clean (111) surface of copper, reaction Ru(PhEt)(Et-chd) → Ru(Et-chd)* + PhEt* (Ru(PhEt)(Et-chd) = (1-ethyl-1,4-cyclohexadiene)(ethylbenzene)ruthenium) at a full inhibitor layer of butanethiol (bound by BuSH → C4H9S* + ½ H2; 6.1 per nm²), 1.48 nm² cell, gas at 10 Pa; transition-state theory on r2SCAN+rVV10 (remark: not checked against measurements; a surface atom is drawn up, over an unknown barrier; from a constrained structure, not a true saddle; its electronic state is in doubt; the top may be a constrained point on the way into the layer; with estimated vibrations); E_a(from adsorbed state, 250 °C) in the Arrhenius rate law 3.96 eV; log10 of the prefactor of the reaction from the adsorbed state in s⁻¹ at 250 °C 15.9; base-10 logarithm of the unimolecular rate constant from the adsorbed state in s⁻¹ at 250 °C -22.3; log10 of the reactive sticking coefficient at 250 °C -36.8
bare W(110), reaction SiH(NMe2)3 → Si(NMe2)3* + H* (SiH(NMe2)3 = tris(dimethylamino)silane) at a full inhibitor layer of butanethiol (bound by BuSH → C4H9S* + ½ H2; 6.1 per nm²), 1.48 nm² cell, gas at 10 Pa; transition-state theory on r2SCAN+rVV10 (remark: not checked against measurements; from a constrained structure, not a true saddle; the inhibitors move aside, over an unknown barrier; with estimated vibrations); E_a(from adsorbed state, 250 °C) in the Arrhenius rate law 7.57 eV; log10 of the prefactor of the reaction from the adsorbed state in s⁻¹ at 250 °C 10.3; base-10 logarithm of the unimolecular rate constant from the adsorbed state in s⁻¹ at 250 °C -62.6; log10 of the reactive sticking coefficient at 250 °C -77.7
TiN (100), bare, reaction Hf(OtBu)4 → Hf(OtBu)3* + OtBu* (Hf(OtBu)4 = tetrakis(tert-butoxo)hafnium), 1.78 nm² cell, gas at 10 Pa; transition-state theory on optB88-vdW//r2SCAN+rVV10 (remark: r2SCAN+rVV10 missed its lab check on sticking probabilities; crowded by its periodic images); E_a(from adsorbed state, 250 °C) in the Arrhenius rate law 1.73 eV; base-10 logarithm of the unimolecular rate constant from the adsorbed state in s⁻¹ at 250 °C -2.1; log10 of the reverse rate constant in s⁻¹ at 250 °C 4.5; log10 of the one-way (forward) rate per site in s⁻¹ at 250 °C, with no reverse reaction -2.1
a-Si3N4 surface bearing 4.3 NH2 groups and 4.3 NH groups per nm², reaction N-H* + Hf(NMe2)4 → N-Hf(NMe2)3* + HNMe2 (Hf(NMe2)4 = tetrakis(dimethylamido)hafnium) at a full inhibitor layer of benzoic acid (bound by PhCOOH + NH2* → C7H5O2* + NH3; 4.3 per nm²), less one molecule per cell,, 1.16 nm² cell, gas at 10 Pa; transition-state theory on rev-vdW-DF2//r2SCAN+rVV10 (remark: not checked against measurements; a higher saddle may lie on the way; its edge-sharing tetrahedra may be unusually reactive; one patch of a glass that a learned potential made; the slab has a lower form; with estimated vibrations); E_a(from adsorbed state, 250 °C) in the Arrhenius rate law 3.97 eV; base-10 logarithm of the unimolecular rate constant from the adsorbed state in s⁻¹ at 250 °C -29.7; log10 of the reverse rate constant in s⁻¹ at 250 °C 8.4; log10 of the reactive sticking coefficient at 250 °C -43.6
clean CoSi2(111) terminated by a Si-Co-Si trilayer, reaction Ru(tmm)(CO)3 → Ru(tmm)(CO)2* + CO* (with further changes of bonds; Ru(tmm)(CO)3 = tricarbonyl(trimethylenemethane)ruthenium), 1.10 nm² cell, gas at 10 Pa; transition-state theory on r2SCAN+rVV10 (remark: this method missed its lab check on sticking probabilities; a higher saddle may lie on the way; a lower path may exist; a lower, reacted state exists; includes a rearrangement of the surface; the adsorbed molecule has a nearly broken bond); E_a(from adsorbed state, 250 °C) in the Arrhenius rate law 1.18 eV; log10 of the prefactor of the reaction from the adsorbed state in s⁻¹ at 250 °C 13.5; base-10 logarithm of the unimolecular rate constant from the adsorbed state in s⁻¹ at 250 °C 2.1; log10 of the one-way (forward) rate per site in s⁻¹ at 250 °C, with no reverse reaction 2.1
amorphous HfO2 with 6.7 OH per nm², reaction O-H* + Si2H6 → O-SiH2(SiH3)* + H2, 1.19 nm² cell, gas at 10 Pa; transition-state theory on HSE06-D3(BJ)//r2SCAN+rVV10 (remark: r2SCAN+rVV10 missed its lab check on sticking probabilities; one patch of a glass that a learned potential made); E_a(from adsorbed state, 250 °C) in the Arrhenius rate law 0.69 eV; base-10 logarithm of the unimolecular rate constant from the adsorbed state in s⁻¹ at 250 °C 4.1; log10 of the reverse rate constant in s⁻¹ at 250 °C 4.5; log10 of the reactive sticking coefficient at 250 °C -4.6
bare cubic-phase TaN(100) with a distortion, reaction MoO2Cl2 → MoOCl2* + O* at a full inhibitor layer of pyridine (bound by pyridine → C5H4N* + ½ H2; 5.2 per nm²), 1.54 nm² cell, gas at 10 Pa; transition-state theory on r2SCAN+rVV10 (remark: not checked against measurements; the adsorbed precursor is ionized, so this holds only at about one per cell; the ideal slab's distortion is peculiar to this cell; the reference layer relaxed to a lower form; with estimated vibrations); E_a(from adsorbed state, 400 °C) in the Arrhenius rate law 1.64 eV; log10 of the prefactor of the reaction from the adsorbed state in s⁻¹ at 400 °C 9.9; base-10 logarithm of the unimolecular rate constant from the adsorbed state in s⁻¹ at 400 °C -2.4; log10 of the one-way (forward) rate per site in s⁻¹ at 400 °C, with no reverse reaction -6.6
hydroxylated rutile SnO2(110), with 4.7 terminal OH and 4.7 bridging OH per nm², reaction O-H* + MoCl5 → O-MoCl4* + HCl, 1.29 nm² cell, gas at 10 Pa; transition-state theory on HSE06-D3(BJ)//r2SCAN+rVV10 (remark: r2SCAN+rVV10 missed its lab check on sticking probabilities; includes a surface proton's move; other bonds change too; sensitive to the slab's thickness; the saddle may be that of another motion); E_a(from adsorbed state, 250 °C) in the Arrhenius rate law 0.72 eV; base-10 logarithm of the unimolecular rate constant from the adsorbed state in s⁻¹ at 250 °C 6.3
Cu2O(100) with 5.6 bridging OH per nm² (a model of copper's native oxide), carrying the product of Ru(C6H6)(chd) → C12H13Ru* + H* (by C-H scission, and then H2O leaves to the gas, taking the surface's OH with it), reaction Ru(chd)(C6H5)* + H2 → Ru(C6H5)(H2)* + chd (with the co-reactant's H-H bond parted), 1.43 nm² cell, gas at 10 Pa; transition-state theory on r2SCAN+rVV10 (remark: not checked against measurements; a higher saddle may lie on the way; a lower path may exist; an unconfirmed saddle; the precursor's own reaction is doubtful; the saddle may be that of another motion; with estimated vibrations); E_a(from adsorbed state, 250 °C) in the Arrhenius rate law 1.19 eV; log10 of the prefactor of the reaction from the adsorbed state in s⁻¹ at 250 °C 12.2; base-10 logarithm of the unimolecular rate constant from the adsorbed state in s⁻¹ at 250 °C 0.7; log10 of the reverse rate constant in s⁻¹ at 250 °C 6.5; log10 of the reactive sticking coefficient at 250 °C -12.4
clean (0001) surface of ruthenium, reaction Hf(MeCp)2Me(OMe) → C14H19HfO* + H* (by C-H scission; Hf(MeCp)2Me(OMe) = methoxo(methyl)bis(methylcyclopentadienyl)hafnium), 1.01 nm² cell, gas at 10 Pa; transition-state theory on rev-vdW-DF2//r2SCAN+rVV10 (remark: this method missed its lab check on sticking probabilities; crowded by its periodic images; other bonds change too; the adsorbed molecule has a nearly broken bond); E_a(from adsorbed state, 250 °C) in the Arrhenius rate law 0.06 eV; base-10 logarithm of the unimolecular rate constant from the adsorbed state in s⁻¹ at 250 °C 12.7
amorphous Ta2O5 at an OH density of 4.7 nm⁻², with the O-Ru(C5H5)* product of RuCp2 + O-H* → O-Ru(C5H5)* + CpH, reaction Ru(C5H5)* + H2 → RuH(C5H5)* + H* (with that H on an atom that held the fragment), 1.27 nm² cell, gas at 10 Pa; transition-state theory on r2SCAN+rVV10 (remark: not checked against measurements; a bond of the adsorbed molecule is much longer than in the gas; one patch of a glass that a learned potential made; the adsorbed and transition states count from slightly different forms of the surface; the slab has a lower form); E_a(from adsorbed state, 250 °C) in the Arrhenius rate law 1.19 eV; log10 of the prefactor of the reaction from the adsorbed state in s⁻¹ at 250 °C 13.0; base-10 logarithm of the unimolecular rate constant from the adsorbed state in s⁻¹ at 250 °C 1.5; log10 of the one-way (forward) rate per site in s⁻¹ at 250 °C, with no reverse reaction -4.7
wurtzite ZnO(0001) surface hydroxylated with 5.6 OH/nm² at bridging sites, reaction O-H* + Ru(EtCp)2 → O-Ru(EtCp)* + EtCpH (Ru(EtCp)2 = bis(ethylcyclopentadienyl)ruthenium) at a full inhibitor layer of (dimethylamino)trimethylsilane (bound by SiMe3(NMe2) + H* → SiC3H9* + C2H7N; 2.8 per nm²), less one molecule per cell,, 1.44 nm² cell, gas at 10 Pa; transition-state theory on HSE06-D3(BJ)//r2SCAN+rVV10 (remark: not checked against measurements; an unconfirmed saddle; the polar slab has an unscreened field; with estimated vibrations); E_a(from adsorbed state, 250 °C) in the Arrhenius rate law 2.60 eV; base-10 logarithm of the unimolecular rate constant from the adsorbed state in s⁻¹ at 250 °C -12.1; log10 of the reverse rate constant in s⁻¹ at 250 °C 10.1; log10 of the reactive sticking coefficient at 250 °C -21.0
amorphous SiO2 with 4.1 OH per nm², reaction O-H* + Ru(tmm)(CO)3 → O-Ru(CO)3(tmm·H)* (Ru(tmm)(CO)3 = tricarbonyl(trimethylenemethane)ruthenium) at a full inhibitor layer of 1,3-diisopropylimidazol-2-ylidene (bound by IiPr + H* → C9H17N2*; 0.7 per nm²), 1.45 nm² cell, gas at 10 Pa; transition-state theory on rev-vdW-DF2//r2SCAN+rVV10 (remark: not checked against measurements; one patch of a glass that a learned potential made; the slab has a lower form; with estimated vibrations); E_a(from adsorbed state, 250 °C) in the Arrhenius rate law 1.00 eV; base-10 logarithm of the unimolecular rate constant from the adsorbed state in s⁻¹ at 250 °C 3.0; log10 of the reverse rate constant in s⁻¹ at 250 °C 3.3; log10 of the one-way (forward) rate per site in s⁻¹ at 250 °C, with no reverse reaction -5.7
bare Pt(111), reaction C2H5O* + H2O → EtOH + OH* at a full inhibitor layer of ethanol (bound by EtOH → C2H5O* + ½ H2; 4.2 per nm²), 1.67 nm² cell, gas at 10 Pa; transition-state theory on optB88-vdW//r2SCAN+rVV10 (remark: r2SCAN+rVV10 missed its lab check on layers' densities and losses; other bonds change too); E_a(from adsorbed state, 250 °C) in the Arrhenius rate law 1.31 eV; base-10 logarithm of the unimolecular rate constant from the adsorbed state in s⁻¹ at 250 °C 0.7; log10 of the reverse rate constant in s⁻¹ at 250 °C 4.6; −k_B d ln k_des/d(1/T) of the gaseous product at 250 °C 0.75 eV; 250 °C desorption rate constant of the gaseous product, as log10(k/s⁻¹) 9.7; log10 of the reactive sticking coefficient at 250 °C -9.9
clean (0001) surface of cobalt, reaction RuCpEt(CO)2 → C9H9O2Ru* + H* (by C-H scission; RuCpEt(CO)2 = dicarbonyl(cyclopentadienyl)(ethyl)ruthenium), 0.84 nm² cell, gas at 10 Pa; transition-state theory on r2SCAN+rVV10 (remark: this method missed its lab check on sticking probabilities; with estimated vibrations); E_a(from adsorbed state, 250 °C) in the Arrhenius rate law 0.22 eV; log10 of the prefactor of the reaction from the adsorbed state in s⁻¹ at 250 °C 13.5; base-10 logarithm of the unimolecular rate constant from the adsorbed state in s⁻¹ at 250 °C 11.3; log10 of the reverse rate constant in s⁻¹ at 250 °C 11.5; log10 of the reactive sticking coefficient at 250 °C 0.0
hydroxylated hexagonal La2O3(0001) (10.0 OH/nm²), reaction O-H* + Hf(NMe2)4 → O-Hf(NMe2)3* + HNMe2 (Hf(NMe2)4 = tetrakis(dimethylamido)hafnium), 1.20 nm² cell, gas at 10 Pa; transition-state theory on ωB97M-V//r2SCAN+rVV10 (remark: r2SCAN+rVV10 missed its lab check on sticking probabilities; a lower path may exist; includes a rearrangement of the surface; other bonds change too; the slab has a lower form; the surface has many forms, and lower ones may exist); E_a(from adsorbed state, 250 °C) in the Arrhenius rate law 0.40 eV; base-10 logarithm of the unimolecular rate constant from the adsorbed state in s⁻¹ at 250 °C 9.1
amorphous WO3 with 4.1 OH per nm² (a model of tungsten's native oxide), reaction C2H5O* + H2O → EtOH + OH* at a full inhibitor layer of ethanol (bound by EtOH + OH* → C2H5O* + H2O; 3.4 per nm²), 1.46 nm² cell, gas at 10 Pa; transition-state theory on HSE06-D3(BJ)//r2SCAN+rVV10 (remark: r2SCAN+rVV10 missed its lab check on layers' densities and losses; a lower path may exist; one patch of a glass that a learned potential made); E_a(from adsorbed state, 250 °C) in the Arrhenius rate law 1.66 eV; base-10 logarithm of the unimolecular rate constant from the adsorbed state in s⁻¹ at 250 °C -0.8; log10 of the reverse rate constant in s⁻¹ at 250 °C 10.1; log10 of the reactive sticking coefficient at 250 °C -13.7
bare Ge(100), with buckled dimers (p(2×2)), reaction SiCl4 → SiCl3* + Cl*, 1.28 nm² cell, gas at 10 Pa; transition-state theory on optB88-vdW//r2SCAN+rVV10 (remark: r2SCAN+rVV10 missed its lab check on sticking probabilities; a lower path may exist); E_a(from adsorbed state, 250 °C) in the Arrhenius rate law 0.49 eV; base-10 logarithm of the unimolecular rate constant from the adsorbed state in s⁻¹ at 250 °C 7.2; log10 of the reverse rate constant in s⁻¹ at 250 °C -2.8; log10 of the reactive sticking coefficient at 250 °C -4.4
non-crystalline TiO2 with 4.1 surface OH groups per square nanometer, reaction Ru(acac)2(CO)2 → Ru(acac)2(CO)* + CO (Ru(acac)2(CO)2 = bis(acetylacetonato)dicarbonylruthenium), 1.46 nm² cell, gas at 10 Pa; transition-state theory on HSE06-D3(BJ)//r2SCAN+rVV10 (remark: r2SCAN+rVV10 missed its lab check on sticking probabilities; a lower, reacted state exists; one patch of a glass that a learned potential made; with estimated vibrations); E_a(from adsorbed state, 250 °C) in the Arrhenius rate law 1.39 eV; base-10 logarithm of the unimolecular rate constant from the adsorbed state in s⁻¹ at 250 °C -0.1; log10 of the reverse rate constant in s⁻¹ at 250 °C 6.0; log10 of the reactive sticking coefficient at 250 °C -7.4
clean (111) surface of rhodium, reaction MoO2Cl2 → MoO2Cl* + Cl* at a full inhibitor layer of butanethiol (bound by BuSH → C4H9S* + ½ H2; 7.0 per nm²), 0.99 nm² cell, gas at 10 Pa; transition-state theory on r2SCAN+rVV10 (remark: not checked against measurements; an inhibitor lifts off the surface, over an unknown barrier; an unconfirmed saddle; includes a rearrangement of the surface; r2SCAN+rVV10's magnetism here may be an artefact; the inhibitors move aside, over an unknown barrier; with estimated vibrations); E_a(from adsorbed state, 400 °C) in the Arrhenius rate law 1.79 eV; log10 of the prefactor of the reaction from the adsorbed state in s⁻¹ at 400 °C 12.6; base-10 logarithm of the unimolecular rate constant from the adsorbed state in s⁻¹ at 400 °C -0.8; log10 of the one-way (forward) rate per site in s⁻¹ at 400 °C, with no reverse reaction -10.1
wurtzite CoO(0001) with 5.7 bridging OH per nm² (a model of cobalt's native oxide), reaction O-H* + RuCpEt(CO)2 → O-RuEt(CO)2* + CpH (RuCpEt(CO)2 = dicarbonyl(cyclopentadienyl)(ethyl)ruthenium), 1.40 nm² cell, gas at 10 Pa; transition-state theory on HSE06-D3(BJ)//r2SCAN+rVV10 (remark: r2SCAN+rVV10 missed its lab check on sticking probabilities); E_a(from adsorbed state, 250 °C) in the Arrhenius rate law 1.78 eV; base-10 logarithm of the unimolecular rate constant from the adsorbed state in s⁻¹ at 250 °C -5.2; log10 of the reverse rate constant in s⁻¹ at 250 °C 7.6; log10 of the reactive sticking coefficient at 250 °C -15.9
amorphous MoO3 with 4.1 OH/nm² (model of the native oxide on Mo), reaction O-H* + Ru(tmm)(CO)3 → O-Ru(CO)3(tmm·H)* (Ru(tmm)(CO)3 = tricarbonyl(trimethylenemethane)ruthenium) at a full inhibitor layer of butanethiol (bound by BuSH + OH* → C4H9S* + H2O; 4.1 per nm²), less one molecule per cell,, 1.46 nm² cell, gas at 10 Pa; transition-state theory on r2SCAN+rVV10 (remark: not checked against measurements; from a constrained structure, not a true saddle; one patch of a glass that a learned potential made; with estimated vibrations); E_a(from adsorbed state, 250 °C) in the Arrhenius rate law 1.61 eV; log10 of the prefactor of the reaction from the adsorbed state in s⁻¹ at 250 °C 13.2; base-10 logarithm of the unimolecular rate constant from the adsorbed state in s⁻¹ at 250 °C -2.3; log10 of the reverse rate constant in s⁻¹ at 250 °C -0.2; log10 of the one-way (forward) rate per site in s⁻¹ at 250 °C, with no reverse reaction -9.4
hydroxylated m-ZrO2(-111), bridging OH coverage 4.5 nm⁻², reaction O-H* + Zr(NMe2)4 → O-Zr(NMe2)3* + HNMe2 (Zr(NMe2)4 = tetrakis(dimethylamido)zirconium) at a full inhibitor layer of butanethiol (bound by BuSH + OH* → C4H9S* + H2O; 3.0 per nm²), less one molecule per cell,, 1.33 nm² cell, gas at 10 Pa; transition-state theory on rev-vdW-DF2//r2SCAN+rVV10 (remark: not checked against measurements; an unconfirmed saddle; other bonds change too; with estimated vibrations); E_a(from adsorbed state, 250 °C) in the Arrhenius rate law 0.37 eV; base-10 logarithm of the unimolecular rate constant from the adsorbed state in s⁻¹ at 250 °C 9.5; log10 of the reverse rate constant in s⁻¹ at 250 °C 11.2; log10 of the reactive sticking coefficient at 250 °C -5.7
Si0.5Ge0.5(100) carrying OH on the Si and H on the Ge of each dimer, alternately on either side of the row, reaction O-H* + Ru(tmm)(CO)3 → O-Ru(CO)3(tmm·H)* (Ru(tmm)(CO)3 = tricarbonyl(trimethylenemethane)ruthenium), 1.22 nm² cell, gas at 10 Pa; transition-state theory on optB88-vdW//r2SCAN+rVV10 (remark: r2SCAN+rVV10 missed its lab check on sticking probabilities; a lower path may exist; one random arrangement of the alloy; the saddle covers only part of the step; the saddle may be that of another motion); E_a(from adsorbed state, 250 °C) in the Arrhenius rate law 0.91 eV; base-10 logarithm of the unimolecular rate constant from the adsorbed state in s⁻¹ at 250 °C 3.2; log10 of the reverse rate constant in s⁻¹ at 250 °C 3.2; log10 of the one-way (forward) rate per site in s⁻¹ at 250 °C, with no reverse reaction -4.1